Computed values

## wurtzite aluminum nitride in P6<sub>3</sub>mc, no. 186, Ge<sub>Al</sub>–Y<sub>Al</sub>, charge +1, atom: N with 1 Ge at 1.84 Å, 2 Al at 1.88 to 1.90 Å and 1 Y at 2.19 Å, 1.8 Å from the defect
r2SCAN results
Bader charge of N (ground state): -2.04 e
change in the Bader charge of N (from the perfect crystal): 0.37 e

## bare, unpassivated (10-10) GaN, surface N atom (bonded to 3 Ga, and to C of the adsorbate; 0.1 Å below the adsorbate-free surface's top heavy atom) beside intact adsorbed W(CO)6, surface concentration Γ = 1.01 nm⁻²
r2SCAN on r2SCAN+rVV10 geometries results
remark: at best metastable, as a reacted form is lower
Bader charge of N (ground state): -1.51 e
Bader charge of N (with the core hole, counting its charge): -1.32 e